| Crystal | System | Functional | Theoretical energy band gap [eV] |
|---|---|---|---|
| AuCaZn2 | (010) film, about 10 Å thick (on the ordered crystal's own axes), with Sr for the outermost Ca | HSE06 hybrid DFT | 0.00 |